Computed values

rev-vdW-DF2 run on CH3N(C)CH_ads on tungsten (110) finished: shortest bond from adsorbate C to surface W = 2.08 Å, shortest bond from adsorbate N to surface W = 2.22 Å, longest C-N bond length within the adsorbate = 1.47 Å, C-H bond length within the adsorbate = 1.10 Å